According to DFT (PBE), neutral Cu_i in Nb2AsP (#44) (cell size N_atoms = 36) has a maximum host-atom displacement of 0.250 Å.
According to DFT (PBEsol), neutral O_i in cubic VC (cell size N_atoms = 32) has a maximum host-atom displacement of 0.417 Å.
At the DFT (PBEsol) level, neutral H_i in Mo2W2Ge3Si5 (#6) (cell size N_atoms = 24) shows a maximum host-atom displacement of 0.170 Å.
According to DFT (PBEsol), a neutral Li interstitial in InP (I-4m2) (under +2% of biaxial strain in the (001) plane, 32-atom cell) has a maximum host-atom displacement of 0.095 Å.
According to r2SCAN meta-GGA, neutral H_i in WO3 (#63) (cell size N_atoms = 32) has a maximum host-atom displacement of 0.012 Å.
According to DFT (PBE), neutral Cu_i in Lu2Y2La2O9 (#156) (cell size N_atoms = 45) has a maximum host-atom displacement of 0.614 Å.
According to r2SCAN meta-GGA, neutral Pt_i in fcc Pt (cell size N_atoms = 27) has a maximum host-atom displacement of 0.388 Å.
At the DFT (PBE) level, neutral N_i in Ti2Zr3N5 (#166) (cell size N_atoms = 40) shows a maximum host-atom displacement of 0.666 Å.